Computed values

Within HSE06 hybrid DFT, ordered Zn$_{0.75}$Hg$_{0.25}$S$_{0.75}$Se$_{0.25}$ (space group Amm2, orthorhombic) is found to have a theoretical direct gap E$_g$,dir of 2.001 eV and a hole conductivity effective mass (directional harmonic mean) of 0.353 m_e.
Na$_2$CuSnCl$_6$ (space group R3, rhombohedral) (at p = 0.5 GPa) was studied in r2SCAN meta-GGA, where its (V − V$_0$)/V$_0$ equals -1.401 %.
Within HSE06 hybrid DFT, Pd$_2$Al (space group P6$_3$/mmc, hexagonal) (cell parameters taken from Pd$_2$Pb) is found to have a density of states within about 0.2 eV of the Fermi energy of 0.313 states/eV per atom.
Fe$_3$Co$_4$Pt$_3$ (space group P3m1, trigonal) was studied in r2SCAN meta-GGA, where its average volume per atom equals 12.9 Å³ per atom.